Computed values

LAK on r2SCAN geometries predicts that an H on metal at an O vacancy holding one H (charge +1) in amorphous InGaZnO4 of low density (5.53 g/cm³) (remark: such values missed their lab check, which had only other elements; a learned potential made the glass; some sites aren't minima in HSE06; some sites include a lasting rearrangement of the glass) has a magnitude of the ²H NQCC C_Q, 24-site average of 0.064 MHz, a min. absolute ²H QCC (C_Q, 24 sites) of 0.032 MHz, a magnitude of the ²H NQCC C_Q, highest of 24 sites of 0.086 MHz, a 1σ dispersion in the magnitude of C_Q (e²qQ/h) for ²H over 24 sites of 0.014 MHz, a size of the quadrupole coupling C_Q of ²H (mean over the 7 sites where it's bonded to 1 Ga and 1 Zn) of 0.069 MHz and a size of the quadrupole coupling C_Q of ²H (mean over the 5 sites where it's bonded to 2 In) of 0.055 MHz.